Calculated properties

[ωB97X-D3(BJ)] gaseous SiMe2(NMe2)⁻, singlet, anion of: (dimethylamido)dimethylsilicon: zero-point energy = 4.189 eV